Simulation summary

## non-crystalline In-Ga oxide of metal composition In:Ga = 1:2, O atom (bonded to 2 In and 1 Ga; 3.88 Å from the defect) at an O vacancy holding one H (charge -1; as H on metal; the missing O was bonded to 3 Ga; nearest metals Ga at 1.6 Å, In at 2.2 Å, Ga at 2.3 Å, Ga at 2.9 Å and Ga at 3.4 Å)
LAK on r2SCAN geometries results
remark: such values missed their lab check; a learned potential made the glass; metals trap two of the electrons, and in HSE06 such forms are almost never as stable as charge +1
quadrupole coupling C_Q of ¹⁷O: 5.54 MHz

## non-crystalline In-Zn oxide of metal composition In:Zn = 5:1, O atom (neighbours In at 2.17 Å (which has 5 O), In at 2.19 Å (6 O), In at 2.26 Å (5 O), In at 2.28 Å (5 O)), defect-free, quenched sample 1, 1 eV broadening, energy scale calibrated to ZnO's measured peak
LAK with a full core hole on r2SCAN geometries results
remark: not checked against measurements; a learned potential made the glass
peak cross-section of the O K-edge absorption (1st of 4 peaks): 1.11 Mb
peak cross-section of the O K-edge absorption (2nd of 4 peaks): 0.62 Mb
peak cross-section of the O K-edge absorption (3rd of 4 peaks): 0.72 Mb
peak cross-section of the O K-edge absorption (4th of 4 peaks): 0.35 Mb

## diamond cubic silicon, complex formed by a Zn substitutional and a Li interstitial defect (Zn_Si–Li_i), charge 0, spin 1/2, about C1 symmetry, nucleus: Si with 3 Si at 2.33 to 2.37 Å, 1 Zn at 2.50 Å and 1 Li at 2.68 Å, with the most spin
r2SCAN on HSE06 geometries results
remark: probably depends on the cell's size; the isotropic part lacks core polarization
isotropic ²⁹Si hyperfine coupling a: -63.3 MHz
axial ²⁹Si hyperfine coupling b (A∥ = a + 2b): -19.7 MHz

## monoclinic HfO2 (P21/c), In on Hf's site next to S on O's site, charge -1, on the O site with 3 Hf at 2.04 to 2.14 Å, atom: S with 1 In at 2.32 Å, 4 Hf at 2.41 to 3.10 Å and 6 O at 2.71 to 2.93 Å, part of the defect
HSE06 ΔSCF on r2SCAN geometries results
remark: such values missed their lab check, which had only other elements
core-level S 2p binding-energy shift (relative to S on O's site at charge 0): -0.04 eV

## Sc-O bond cleavage of the Sc silicate cluster model Sc(OH)2(H2O)-OSi(OH)3 by acid hydrolysis with H3O⁺ in water, 3 further explicit waters, etchant at 1 mol/L, hydrolysis
ωB97M-V/SMD//B3LYP-D4 results
remark: this method missed its lab check; the metal has fewer neighbors than in many solids, so may react far more easily than its film; the metal may hold too few waters; ωB97M-V's barriers on metals are below measured ones; forms with a further bridge, which can be much lower, were left out
gas-phase electronic part of the Gibbs energy barrier at 25 °C: 56.6 kJ/mol
continuum solvation part of the Gibbs energy barrier at 25 °C: 3.4 kJ/mol
zero-point part of the Gibbs energy barrier at 25 °C: -5.0 kJ/mol
thermal enthalpy part of the Gibbs energy barrier at 25 °C: -4.0 kJ/mol
entropic (-TΔS) part of the Gibbs energy barrier at 25 °C: 8.0 kJ/mol

## In-Ga-Zn oxide (amorphous, 1:1:2 metal atomic ratio), O atom (neighbours Zn at 1.86 Å (which has 3 O), Ga at 1.87 Å (4 O), Ga at 1.89 Å (4 O); 3.33 Å from the defect) at an O vacancy (charge +2; the missing O was bonded to 2 In and 1 Ga; nearest metals In at 2.3 Å, In at 2.3 Å, Ga at 3.2 Å, Ga at 3.3 Å and Ga at 3.3 Å)
LAK with a full core hole on r2SCAN geometries results
remark: such values missed their lab check; a learned potential made the glass; includes a lasting rearrangement of the glass
shift of the onset of the O K-edge absorption (relative to the same atom without the defect): -0.15 eV
shift of the centroid of the O K-edge absorption (relative to the same atom without the defect): -0.02 eV

## α-quartz silicon dioxide, complex formed by a C substitutional on Si and a Na interstitial defect (C_Si–Na_i), in its lowest form at each charge
HSE06 results
remark: the pair may not be bound; the supercell may bias an open shell's anisotropy; not checked against measurements
slope of the formation energy with tensile biaxial strain in the (001) plane (charge +2, Fermi level at the valence band top): 6 meV/%
slope of the formation energy with tensile strain under uniaxial stress along [100] (charge +2, Fermi level at the valence band top, minimum over orientations): -47 meV/%
slope of the formation energy with tensile strain under uniaxial stress along [100] (charge +2, Fermi level at the valence band top, maximum over orientations): 76 meV/%

## fluorinated anatase TiO2(101) bearing F at 5.2 terminal and 5.2 bridging sites per nm², surface Ti atom (bonded to 2 F and 4 O, and to N of the adsorbate; 1.3 Å below the adsorbate-free surface's top heavy atom) beside intact adsorbed pyridine, coverage 0.86 per nm²
r2SCAN ΔSCF on r2SCAN+rVV10 geometries results
remark: its lab check passed, but had no case like this; less sure for a transition metal in a compound
initial-state part of the Ti 2p3/2 shift (relative to the substrate's own line): 0.35 eV